Computed values

gaseous Ru(SiCl2CH3)Cp(CO)2 / ωB97X-D3(BJ) / electric dipole magnitude 4.06 D
gaseous TeCl(OtBu), name: (tert-butoxo)chlorotellurium / ωB97M-V without VV10//ωB97X-D3(BJ) / permanent dipole moment (PDM) 2.48 D
gaseous In(PH2)F2 / ωB97X-D3(BJ) / electric dipole magnitude 4.05 D
gaseous MoH2(NH2NH)(EtCp) / ωB97X-D3(BJ) / electric dipole magnitude 3.66 D
gaseous Fe(C7H3N2)(C5H5) (C7H3N2 has SMILES N#CC1=CC=CC1=C=[N-]), derived from the crystal (space group P21/m, 2 formula units per primitive cell) / rev-vdW-DF2 / magnitude of the molecular dipole 7.60 D / minimum harmonic wave number 36 cm-1 / mean Fe-C bond length 2.034 angstrom
gaseous Cd(C6H10NS2)2(py) (C6H10NS2 has SMILES S=C([S-])N1CCCCC1), derived from the crystal (space group P21/c, 4 formula units per primitive cell) / rev-vdW-DF2 / magnitude of the molecular dipole 2.59 D / mean Cd-S bond length 2.635 angstrom / mean Cd-N bond length 2.377 angstrom
gaseous Ta((CH3)3CN)(N(CH3)2)2(SiCl3) / ωB97X-D3(BJ) / electric dipole magnitude 5.31 D
gaseous Ti(CH3)2I2 / ωB97X-D3(BJ) / electric dipole magnitude 2.05 D